First-principles data

Compound & System & Method & Zero-point energy correction [eV] \\
\hline
gaseous Co(EtCp)⁺ & quartet, cation of: (ethylcyclopentadienyl)cobalt & ωB97X-D3(BJ) & 3.827 \\